Computed values

SevenNet-0 (machine-learned potential) predicts that Mn$_{4}$GaAlB$_{4}$ in C2/m has a formation energy of -0.4 eV per atom.

DFT (PBEsol) predicts that Sn$_{5}$S$_{3}$Te$_{2}$ in R$\bar{3}$m has a volume of 26 Å³ per atom.